{"formula": "gaseous TaCl2I", "case": "name: dichloroiodotantalum", "xc": "binary-encounter-Bethe (BEB) theory on Hartree-Fock orbitals with an ωB97M-V threshold", "remark": "not checked against measurements; Hartree-Fock's electronic state may differ from DFT's; a ground state's spin is unsure", "peak electron-impact TICS [Å²]": 15.4, "electron energy at the ionization cross section maximum [eV]": 64}
{"formula": "amorphous MoO3 with 4.1 OH per nm² (a model of molybdenum's native oxide)", "case": "reaction O-H* + Ru(dmbd)(CO)3 → O-Ru(CO)3(dmbd·H)* (Ru(dmbd)(CO)3 = tricarbonyl(2,3-dimethylbutadiene)ruthenium), 1.46 nm² cell", "xc": "rev-vdW-DF2//r²SCAN+rVV10", "remark": "r2SCAN+rVV10 missed its lab check on barriers; a lower path may exist; a structure isn't fully relaxed; one patch of a glass that a learned potential made; the path was followed in a higher electronic state", "apparent barrier (transition state vs. separated reactants) [eV]": -0.04}
{"formula": "a-In–Ga–Zn–O with cation ratio In:Ga:Zn = 1:3:6", "case": "O atom (neighbours Ga at 1.93 Å (which has 4 O), Zn at 2.00 Å (4 O), Zn at 2.00 Å (4 O), In at 2.51 Å (5 O); 2.87 Å from the defect) at an O vacancy (charge +2; the missing O was bonded to 1 In and 2 Zn; nearest metals In at 2.3 Å, Zn at 2.6 Å, Zn at 2.9 Å, Zn at 2.9 Å and Zn at 3.1 Å), 1 eV broadening applied, energy calibrant: measured ZnO peak", "xc": "r²SCAN with a full core hole", "remark": "such values missed their lab check; a learned potential made the glass", "onset energy of the oxygen K-edge NEXAFS spectrum at the 0.25 Mb level [eV]": 531.83, "O K-edge XAS centroid (528–548 eV) [eV]": 538.16, "O K-edge XAS peak position (1st of 2 peaks) [eV]": 535.6, "energy position of oxygen K-edge XANES peak 2 of 2 [eV]": 541.4}
{"formula": "gas-phase dissociative electron attachment e⁻ + Mo(NtBu)Me2 → MoMe2 + NtBu⁻", "xc": "r²SCAN-D4//ωB97X-D3(BJ)", "remark": "not checked against measurements", "0 K thermochemical threshold energy [eV]": 4.05}
{"formula": "gaseous SnMe3(NHMe)", "case": "name: trimethyl(methylamido)tin", "xc": "r²SCAN-D4//ωB97X-D3(BJ)", "remark": "not checked against measurements; the ion is at best metastable", "adiabatic electron affinity (EA_a) [eV]": -0.34, "VDE (anion) [eV]": 0.83}
{"formula": "wurtzite ZnO", "sg": "P63mc", "case": "N on O's site next to a vacancy of O, charge +2, spin 1/2, about Cs symmetry, nucleus: N with 4 Zn at 1.88 to 2.07 Å, part of the defect and with the most spin", "xc": "DD-PBE0 on HSE06 geometries", "¹⁴N isotropic hyperfine coupling constant [MHz]": 19.7, "b(¹⁴N) in A∥ = a + 2b [MHz]": 31.6, "e²Qq/h (¹⁴N) [MHz]": 5.13, "integrated spin magnetization in the atom's Voronoi volume [electrons]": 0.684}
{"formula": "Cl⁻ formation from gaseous TiCl3(OH) by electron-induced ion-pair dissociation, leaving TiCl2(OH)⁺", "xc": "CCSD(T)//ωB97X-D3(BJ)", "remark": "not checked against measurements; some of this molecule's thresholds have a large triples correction", "0 K thermochemical threshold energy [eV]": 8.91}
{"formula": "amorphous Ga-Zn-O with Ga:Zn = 1:5", "case": "Zn atom (bonded to 4 O; 3.92 Å from the defect) at an O vacancy holding one H (charge +1; as H on metal; the missing O was bonded to 1 Ga and 2 Zn; nearest metals Ga at 1.9 Å, Zn at 2.0 Å, Zn at 2.6 Å, Zn at 2.8 Å and Zn at 2.9 Å)", "xc": "HSE06 on r²SCAN geometries", "remark": "such values missed their lab check; a learned potential made the glass; includes a lasting rearrangement of the glass", "electric quadrupole interaction constant C_Q(⁶⁷Zn) [MHz]": -10.1}
{"formula": "amorphous Ga-Zn-O with Ga:Zn = 1:2", "case": "O atom (bonded to 1 Ga and 3 Zn; 3.18 Å from the defect) at an O vacancy holding one H (charge -1; as H on metal; the missing O was bonded to 4 Zn; nearest metals Zn at 1.6 Å, Zn at 1.8 Å, Zn at 1.9 Å, Zn at 2.1 Å and Zn at 2.9 Å)", "xc": "HSE06 on r²SCAN geometries", "remark": "such values missed their lab check; a learned potential made the glass; it may ionize in a larger cell; metals trap two of the electrons, and in HSE06 such forms are almost never as stable as charge +1; the sign means little, as η is near 1", "¹⁷O quadrupolar coupling constant C_Q [MHz]": 3.24}
{"formula": "HZO", "sg": "Pc", "case": "W_Hf, total magnetic moment 1 μB for q = -5 and 0 μB for q = -6", "xc": "DD-r²SCAN", "remark": "one charge is never the lowest (negative U); the same atoms are lower as another defect; a lower electronic state was found; an unsure charge correction; such barriers missed their lab check, and real ones can be far lower", "classical electron capture barrier at charge -5 from the configuration coordinate diagram [eV]": 0.23, "Marcus barrier for electron capture in charge state -5 [eV]": 0.13}
{"formula": "one Y atom on free-standing graphene with a divacancy whose 4 rim atoms are replaced by O", "xc": "HSE06+rVV10 on r²SCAN+rVV10 geometries", "remark": "not checked against measurements; leaving the opening costs more", "ΔE‡ for passage through the sheet from the most stable site [eV]": 1.71}
{"formula": "Ni interstitial within a freestanding 2H-MoS2 monolayer", "xc": "HSE", "remark": "the same atoms are lower as another defect; such values missed their lab check", "(0/+) thermodynamic transition level above the valence band edge [eV]": 0.36, "(0/+) thermodynamic transition level below the conduction band edge [eV]": 1.86, "CTL (+1/0) w.r.t. vacuum [eV]": -6.01}
{"formula": "a-In–Ga–Zn–O with cation ratio In:Ga:Zn = 2:1:2", "case": "O atom (bonded to 1 In, 1 Ga and 2 Zn at 1.97 to 2.19 Å), defect-free, melt-quenched sample 3", "xc": "HSE06 on r²SCAN geometries", "remark": "such values missed their lab check; a learned potential made the glass", "¹⁷O quadrupolar coupling constant C_Q [MHz]": 3.71}
{"formula": "amorphous InGaZnO4 of low density (5.24 g/cm³)", "case": "O atom (bonded to 1 In and 2 Ga; 2.88 Å from the defect) at an O vacancy holding two H (charge +2; as one H on metal and a hydroxyl; the missing O was bonded to 2 In and 1 Ga; nearest metals Ga at 1.8 Å, In at 2.3 Å, In at 2.4 Å, Ga at 3.2 Å and In at 3.4 Å)", "xc": "r²SCAN", "remark": "such values missed their lab check; a learned potential made the glass", "¹⁷O quadrupolar coupling constant C_Q [MHz]": 4.83, "quadrupolar asymmetry": 0.18}
{"formula": "amorphous Si3N4, surface groups: 4.3 NH2/nm² + 4.3 NH/nm²", "case": "bis(ethylcyclopentadienyl)ruthenium adsorbed on a full inhibitor layer of dichlorodimethylsilane (bound by SiMe2Cl2 + H* → SiC2H6Cl* + HCl; 2.6 per nm²), 1.16 nm² of surface per supercell", "xc": "transition-state theory on rev-vdW-DF2//r²SCAN+rVV10", "remark": "not checked against measurements; one patch of a glass that a learned potential made; the slab has a lower form; with estimated vibrations", "Arrhenius activation energy E_a,des for desorption of the intact molecule, T = 250 °C [eV]": 0.64, "lg(k_des/s⁻¹), molecular desorption, T = 150 °C": 10.6, "lg(k_des/s⁻¹), molecular desorption, T = 250 °C": 12.1, "lg(k_des/s⁻¹), molecular desorption, T = 350 °C": 13.0}
{"formula": "aqueous cleavage of the Si-H bond of SiH-H on an edge of a ten-atom cage cut from silicon and capped with H, as on a (100) face (a cluster model of silicon) by HF", "case": "microsolvated by 3 extra waters, 1 mol/L etchant, associative route", "xc": "r²SCAN-D4/SMD//B3LYP-D4", "remark": "this method missed its lab check", "Gibbs free energy of the reactant complex relative to the separated reactants at 25 °C [kJ mol⁻¹]": 28.3, "Gibbs free energy of the intermediate (adduct) relative to the separated reactants at 25 °C [kJ mol⁻¹]": 75.2, "Gibbs free energy ΔG at 25 °C of the second transition state, in which the Si–H bond breaks and hydrogen is transferred, referenced to infinitely separated reactants [kJ mol⁻¹]": 69.4, "G(product complex) − G(separated reactants) at 25 °C [kJ mol⁻¹]": -21.7}